GGA-PBEsol run on Ba2AuO2Cl (R-3m), Br substituting for Cl, 1 in 7 finished: substitution energy = 0.35 eV